Simulation summary

[r²SCAN] La₃Pd₇Si₄ [No. 12]: reflectance (450 nm) = 49 %, reflectance (550 nm) = 50 %, reflectance (633 nm) = 47 %, reflectance (650 nm) = 47 %
[r²SCAN] BaMg₂In₃ [No. 63]: mean Bader basin volume (Ba) = 32.6 Å³, mean Bader basin volume (Mg) = 8.6 Å³, mean Bader basin volume (In) = 41.1 Å³
[r2SCAN+U] Sr2CePuO6 [P21/c]: energy above hull = 26 meV/atom, density = 6.87 g/cm³
[r²SCAN] Ba₂Sn₇ [No. 166]: nearest neighbours (Sn–Sn) = 3.17 Å, nearest neighbours (Ba–Sn) = 3.74 Å
[r²SCAN] AcGaTiO₅ [No. 15]: energy above hull = 31 meV/atom, cohesive energy = 6.28 eV/atom, density = 6.66 g/cm³, formation energy with spin-orbit coupling = -3.121 eV/atom
[r2SCAN shifted to the HSE06 gap] CaNiUS₃ [No. 63]: refractive index at 589 nm (along a) = 2.82, refractive index at 589 nm (along b) = 3.05, refractive index at 589 nm (along c) = 3.42
[HSE06] Au5In2Al [Cm]: calculated band gap = 0.00 eV
[r²SCAN] YInSi [No. 63]: field gradient Vzz (Y) = 2.07 ×10²¹ V/m², field gradient's asymmetry (Y) = 0.61, field gradient Vzz (In) = 6.70 ×10²¹ V/m², field gradient's asymmetry (In) = 0.90, quadrupole coupling size (In) = 125 MHz, highest NQR line (In) = 19.4 MHz
[r2SCAN+rVV10 shifted to the HSE06 gap] SrLa₂Se₄ [No. 122]: calculated onset above band gap = 0.21 eV, onset of direct absorption at 10 per μm = 3.15 eV, direct absorption at 589 nm = 0.00 per μm, efficiency of an ideal solar cell 0.5 μm thick by direct absorption = 6.6 %
[r2SCAN shifted to the HSE06 gap] Ce4NpO10 [I4/mmm]: refractive index at 589 nm (across c) = 2.65, refractive index at 589 nm (along c) = 2.87
[HSE06] NaLiCoBr₄ [No. 82]: calculated band gap = 4.09 eV
[r²SCAN] Ti₂Fe₂Pt₂GaAl [No. 115] (remark: metallic, and in good metals electrons carry most of the heat): bulk over shear modulus = 2.29, longitudinal sound speed = 5.20 km/s, transverse sound speed = 2.73 km/s, mean sound speed = 3.05 km/s, Debye temperature = 377 K, minimum lattice thermal conductivity = 1.0 W/(m K)
[r²SCAN] NbZn₄ [No. 74]: volume = 14.8 Å³/atom
[r2SCAN+U+rVV10] Ti₃SeBr₄Cl₃ [No. 143]: effective density of valence states at 300 K = 4e+20 per cm³, distance to the next valence band of its spin = 0.01 eV, distance to the valence top of the other spin = 1.08 eV
[r²SCAN] CrAsTe [No. 198]: elastic constant (C11) = 164 GPa, elastic constant (C12) = 33.2 GPa, elastic constant (C44) = 49.1 GPa
[r2SCAN+rVV10 shifted to the HSE06 gap] Th(SO₄)(TeO₃) [No. 14]: refractive index at 589 nm (nearly perpendicular to the bc plane) = 1.87, refractive index at 589 nm (along b) = 1.92, refractive index at 589 nm (at 5° from c) = 1.97
[r2SCAN+rVV10] Ba2HfAs3 [Cmcm]: shear modulus = 23.9 GPa, Young's modulus = 61.2 GPa, Poisson ratio = 0.28, density = 6.26 g/cm³, hydrostatic bulk modulus = 45.8 GPa, universal anisotropy index = 0.63
[r²SCAN] LaYAu₄ [No. 12]: elastic constant (C44) = 36.4 GPa, elastic constant (C55) = 28.0 GPa, elastic constant (C66) = 35.8 GPa, elastic constant (C15) = 19.7 GPa, elastic constant (C25) = -18.4 GPa, elastic constant (C35) = -7.5 GPa
[r²SCAN] IrGe [Pnma]: field gradient Vzz (Ge) = -7.15 ×10²¹ V/m², field gradient's asymmetry (Ge) = 0.48, quadrupole coupling size (Ge) = 33.9 MHz, highest NQR line (Ge) = 5.54 MHz
[r2SCAN+rVV10] RbCu₂TaSe₄ [No. 40]: electrons per atom (filled shells, Rb 4p) = 6.0, band centre from the valence band top (filled shells, Rb 4p) = -11.09 eV, electrons per atom (filled shells, Cu 3d) = 9.7, band centre from the valence band top (filled shells, Cu 3d) = -2.20 eV, electrons per atom (filled shells, Ta 5d) = 3.9, electrons per atom (filled shells, Se 4p) = 4.7
[r²SCAN] Y2Fe5Al5 [Pmmm]: plasma frequency = 2.38 eV, rms Fermi velocity = 2.59 ×10⁵ m/s, resistivity times mean free path = 24.1 ×10⁻¹⁶ Ω m², lowest plasma frequency = 2.07 eV, highest plasma frequency = 2.67 eV, resistivity times mean free path along best axis = 18.1 ×10⁻¹⁶ Ω m²
[r²SCAN] ZrAu₃Zn₆ [No. 11]: energy of formation = -0.23 eV/atom
[r²SCAN] Fr2AgCmF6 [Fm-3m]: effective density of valence states at 300 K = 6.3e+20 per cm³, distance to the next valence band of its spin = 0.00 eV, distance to the valence top of the other spin = 0.39 eV
[r²SCAN] YMg2Au [Cmcm]: resistivity times mean free path along worst axis = 20.7 ×10⁻¹⁶ Ω m²